InSn (space group P63/mmc) was studied in r2SCAN meta-GGA (remark: doubtful: it includes the strain energy of another functional's geometry), where its energy relative to the C222 phase equals 44.77 meV atom⁻¹.
ordered Si₀.₅Sn₀.₅ (space group F-43m) was studied in GFN1-xTB (tight binding), where its energy relative to the C222 phase equals 359.4 meV atom⁻¹.